| crystal | symmetry | system | theory | defect formation enthalpy at mid-gap E$_F$ under the growth conditions most favourable to the defect [eV] |
|---|---|---|---|---|
| Al1 Ga3 N4 | Pm | palladium incorporated on the aluminum sublattice (PdAl) | the study of a defect (r2SCAN, against HSE06's band edges) | 6.03 |